Task: estimate the mBEEF result for lead on the zirconium site (site 1 of 3) in Zr$_5$P$_2$Se$_4$ [#12] (1/15 substitution).
Answer: DOS near E$_F$ (about ±0.4 eV) 0.416 states/eV per atom